Formula  Space group  Case  Method  Calculated bandgap energy [eV]
MoSeTe  -  2D sheet  DFT-LDA  1.13
TaSbO₅  Amm2, #38  -  HSE06@PBE  2.97